First-principles data

Formula, Space group, Case, Method, Remark, Result
vanadium pentachloride, "C2/m, no. 12", -, hybrid DFT (HSE06), -, calculated band gap 2.0 eV
Y3UOs4, Im-3m, -, DFT-PBE, -, formation energy -0.1 eV/atom
CuS₂Tm, "Pnma, no. 62", -, r2SCANh, -, formation energy -1.7 eV/atom
CCa₂SbSc, "P4/mmm, no. 123", -, r2SCAN+rVV10, -, density 3.89 g/cm³; cohesive energy 4.54 eV/atom; states at Fermi level 0.10 per eV per atom
F₁₂Fe₃K₄, "R3̄m, no. 166", -, r2SCAN+U, -, density 3.44 g/cm³; energy above competing phases -6 meV/atom
Au₃Na₂Sb₂, "R3̄m, no. 166", -, DFT (r2SCAN), -, density 7.34 g/cm³; cohesive energy 2.74 eV/atom; states at Fermi level 0.67 per eV per atom
Mg₃Ru₈Sn₅, "Pm3̄m, no. 221", -, DFT (r2SCAN), -, formation energy -0.1 eV/atom
ClNiO₆Se, "P1̄, no. 2", -, r2SCAN+U, -, magnetic moment 0.0 μB/atom
manganese(III) arsenate, "P1̄, no. 2", element: Mg, derived from the filling of voids (a learned potential's choice of filling), -, capacity on filling it with Mg 130 mAh/g
CsLuSn, "P4/nmm, no. 129", -, DFT (r2SCAN), -, density 5.63 g/cm³; energy above competing phases 28 meV/atom; cohesive energy 3.24 eV/atom
uranyl chloride, "Pnma, no. 62", -, DFT (r2SCAN), -, bulk modulus 28 GPa
SrOs2Si2, I4/mmm, no spin, DFT (r2SCAN), -, shear modulus 77 GPa; Young's modulus 183 GPa
LiP₂RbSi, "P2₁/c, no. 14", -, r2SCAN+rVV10, -, calculated least direct gap 1.98 eV
Li₅O₁₀Si₂V₂, "Pmm2, no. 25", -, r2SCAN+U, -, formation energy -2.6 eV/atom
CoF₆Mn, "R3̄, no. 148", -, PBE+U, -, formation energy -2.5 eV/atom
B₂Cr₂O₅, "P1̄, no. 2", -, r2SCAN+U+rVV10, -, density 3.54 g/cm³; energy above competing phases 124 meV/atom
Nowotny–Juza AsLiMg, -, -, hybrid DFT (HSE06), -, calculated band gap 1.9 eV
Hg3GaAsSCl4, P63mc, -, r2SCAN+rVV10, -, density 5.69 g/cm³; energy above competing phases -59 meV/atom; cohesive energy 2.50 eV/atom
palladium trichloride, "P2₁/c, no. 14", -, r2SCAN+rVV10, -, formation energy -0.6 eV/atom
CdP₂Zn₂, "P3̄m1, no. 164", -, r2SCAN+rVV10, -, magnetic moment 0.0 μB/atom
Ge₂RhRuTh₂, "Imm2, no. 44", -, DFT (r2SCAN), -, magnetic moment 0.0 μB/atom
VMnOs2, Fm-3m, -, DFT (r2SCAN), -, largest atomic moment 3.41 μB; magnetisation 0.83 T; size of the spin polarisation at Fermi level 66 %; lead of parallel spins over the best other order 21.5 meV per magnetic atom
PrBiTe, P4/nmm, -, DFT (r2SCAN), 4f moments left out, magnetic moment 0.0 μB/atom
Al₂AsY, "P4/mmm, no. 123", -, DFT (r2SCAN), -, formation energy -0.7 eV/atom